Calculated properties

## Os (#194), Hf diffusion via vacancies, on the Os sublattice, in a pair with one Os vacancy
r2SCAN results
remark: this method missed its lab check on differences between solutes
diffusion activation energy at the equilibrium vacancy concentration: 6.04 eV
diffusion activation energy at constant vacancy concentration: 2.76 eV

## NbSi2 (#180), Pt diffusion via vacancies, Nb-site species + V_Nb pair, chemical-potential range cut off by elemental precipitation or spontaneous vacancies, stability against other compounds not imposed
r2SCAN results
remark: this method missed its lab check; an upper bound; diffusion in real samples may be far faster
Q with thermal equilibrium vacancies (Nb-rich limit): 8.46 eV
Q with thermal equilibrium vacancies (Si-rich limit): 6.85 eV